Computed values

Task: estimate the GGA-PBE result for PbNb2O6 (R3) (-1% biaxial strain in the (0001) plane).
Answer: strain-induced change in total energy 1.835 meV atom⁻¹ and mean in-plane stress σ∥ (positive = tensile) -1.897 GPa

Q: What does PET-OMat-S+D3(BJ) (machine-learned potential) give for Ba4Zn2AsPBi2 (Cm) (+3% biaxial strain in the (001) plane)?
A: The strain-induced change in total energy is 11.02 meV atom⁻¹ and the mean in-plane stress σ∥ (positive = tensile) is 1.726 GPa.

Q: What does MACE-MPA-0 (machine-learned potential) give for Pb6HgZnSe8 (P2/m) (-1.2% biaxial strain in the (001) plane)?
A: The strain-induced change in total energy is 1.066 meV atom⁻¹ and the mean in-plane stress σ∥ (positive = tensile) is -0.470 GPa.

Task: estimate the GFN1-xTB (tight binding) result for Ge2Si (Pmn21, #31) (ε_[001] = -1.5%, uniaxial).
Answer: strain-induced change in total energy 1.212 meV atom⁻¹ and σ_uniaxial (tensile > 0) -1.084 GPa

Q: What does GGA-PBE give for a sheet of HfZrNbSe6 (biaxial strain ε∥ = +0.75%)?
A: The strain-induced change in total energy is 1.077 meV atom⁻¹ and the mean normal membrane stress (tension positive) is 0.594 N/m.

Task: estimate the SCAN result for ordered Cd0.5Zn0.5O (P3m1, #156) ((0001) biaxial strain, ε = -0.5%).
Answer: strain-induced change in total energy 0.474 meV atom⁻¹ and mean in-plane stress σ∥ (positive = tensile) -0.895 GPa

Task: estimate the PW91 result for ordered Mg0.5Cd0.5S0.5Te0.5 (P3m1, #156) ((0001) biaxial strain, ε = +2%).
Answer: strain-induced change in total energy 4.931 meV atom⁻¹ and mean in-plane stress σ∥ (positive = tensile) 1.326 GPa

Q: What does GGA-PBE give for Ga3As2Sb (P3m1, #156) ((0001) biaxial strain, ε = -2%)?
A: The strain-induced change in total energy is 8.728 meV atom⁻¹ and the mean in-plane stress σ∥ (positive = tensile) is -2.702 GPa.

Q: What does GGA-PBE give for cubic double perovskite Sr2ZnMoO6 (ε_[001] = +2%, uniaxial)?
A: The strain-induced change in total energy is 1.876 meV atom⁻¹ and the σ_uniaxial (tensile > 0) is 2.486 GPa.

Q: What does r²SCAN+rVV10 give for ZrPCl (P3m1, #156) ((0001) biaxial strain, ε = +2.4%)?
A: The strain-induced change in total energy is 10.10 meV atom⁻¹ and the mean in-plane stress σ∥ (positive = tensile) is 2.808 GPa.

Q: What does PET-MAD-S 1.6 (machine-learned potential) give for SrLuAl4Ge4 (P2/m, #10) (+2.4% biaxial strain parallel to (001), zero out-of-plane strain)?
A: The strain-induced change in total energy is 11.57 meV atom⁻¹ and the mean in-plane stress σ∥ (positive = tensile) is 3.428 GPa.

Task: estimate the SevenNet-0 (machine-learned potential) result for ordered Sn0.5Si0.5O2 (Cmmm, #65) (+2% biaxial strain parallel to (001), zero out-of-plane strain).
Answer: strain-induced change in total energy 12.32 meV atom⁻¹ and mean in-plane stress σ∥ (positive = tensile) 9.102 GPa